DFT results

| Compound | Symmetry | Theory | Remark | Result |
|---|---|---|---|---|
| LaNiO3 | R-3c, #167 | r2SCAN meta-GGA | - | largest local moment 1.33 Bohr magnetons; saturation magnetic polarisation Js 0.00 T; energy by which FM order is favored over the best competing order -5 meV per magnetic atom |
| CuAu-ordered CuInS2 | P-4m2, #115 | DFT (PBE) | - | magnetic moment per atom 0.00 Bohr magnetons per atom |
| AlAuMo | P4122, #91 | r2SCAN meta-GGA | - | incompressibility 142 GPa |
| CoS3Sb | Pnma, #62 | r2SCAN+rVV10 | - | computed energy band gap 0.39 eV |
| AuF8Ir | P2/m, #10 | DFT (PBE) | - | largest local moment 0.83 Bohr magnetons; saturation magnetic polarisation Js 0.14 T; modulus of the electron spin polarization P(EF) 69 %; energy by which FM order is favored over the best competing order 0.0 meV per magnetic atom |
| Au3CuS2 | C2/c, #15 | r2SCAN meta-GGA | - | magnetic moment per atom 0.00 Bohr magnetons per atom |
| NbSe2Tl7 | P-6m2, #187 | r2SCAN meta-GGA | - | V/N 27.9 A^3/atom |
| RbFeF4 | Pbcn | r2SCAN+U | - | mass per unit volume 3.91 g cm⁻³ |
| Ac2MgS4 | I-42d, #122 | HSE06 hybrid DFT | - | computed energy band gap 3.02 eV |
| CaWN2 | P63/mmc | DFT (PBE) | - | E_form -0.91 eV per atom |
| Li4NdTe3 | R-3m, #166 | r2SCAN meta-GGA | 4f moments left out | magnetic moment per atom 0.00 Bohr magnetons per atom |
| Gd2Ir3PtSi4 | P-4m2, #115 | r2SCAN meta-GGA | - | largest local moment 7.11 Bohr magnetons; saturation magnetic polarisation Js 0.00 T; modulus of the electron spin polarization P(EF) 0.0 %; energy by which FM order is favored over the best competing order -18 meV per magnetic atom |
| CsPaS3 | P63/mmc, #194 | r2SCAN+rVV10 | - | mass per unit volume 4.66 g cm⁻³; energy relative to competing phases 91 meV per atom; cohesive energy of the solid 5.13 eV per atom |
| Al2Te4Zn | C2/m, #12 | r2SCAN+rVV10 | - | V/N 31.9 A^3/atom |
| PrNiGe | Pnma | DFT (PBE) | - | mass per unit volume 7.66 g cm⁻³; energy relative to competing phases 39 meV per atom; total DOS at the Fermi energy 0.95 per eV per atom |
| Li3N3Np | Pm-3m, #221 | r2SCAN meta-GGA | - | mass per unit volume 6.20 g cm⁻³; cohesive energy of the solid 4.43 eV per atom |